Computed values

[DFT (r2SCAN)] Pb2ZrSnO6 in R3m: crystal density = 8.378 g/cm3, mean nearest-neighbour (NN) spacing = 2.123 Å, lattice parameter a = 5.840 Å, unit-cell parameter c = 14.50 Å, closest interatomic contact involving lead = 2.447 Å
[DFT-PBEsol] LiZnP in F-43m, +0.75% uniaxial strain along [110]: crystal density = 3.738 g/cm3, mean nearest-neighbour (NN) spacing = 2.456 Å, minimum distance from Zn to its nearest neighbors = 2.455 Å, maximum first-shell bond length around zinc = 2.467 Å, average lateral strain = -0.134 %
[r2SCAN+D3(BJ)] SrSnBr4 in P4/nmm, #129: crystal density = 4.642 g/cm3, mean nearest-neighbour (NN) spacing = 2.941 Å, lattice parameter a = 5.609 Å, unit-cell parameter c = 11.96 Å, average distance from the Sn site to its 5 nearest neighbors = 2.855 Å
[DFT-PBE] GeCTe4 in Cc, #9: crystal density = 4.982 g/cm3, mean nearest-neighbour (NN) spacing = 2.340 Å, lattice parameter a = 13.55 Å, lattice parameter b = 9.666 Å, unit-cell parameter c = 6.322 Å, β angle of the conventional unit cell = 106.6 degrees